DFT results

cubic NbRu2Al in Fm-3m; r2SCAN meta-GGA; density of states within about 0.2 eV of the Fermi energy: 0.047 states/eV per atom
rhombohedral Ti2CN in R-3m, (11-20) surface plane, 4.5 Å film; DFT (PBE); density of states within about 0.2 eV of the Fermi energy: 0.411 states/eV per atom
orthorhombic HfTiN2 in Pmmn, (0 1 0) surface plane, 8.8 Å film; DFT (PBEsol); density of states within about 0.2 eV of the Fermi energy: 0.435 states/eV per atom
rhombohedral CaGeSi in R3m, (11-20) surface plane, 11.8 Å film; DFT (PBE); density of states within about 0.2 eV of the Fermi energy: 0.219 states/eV per atom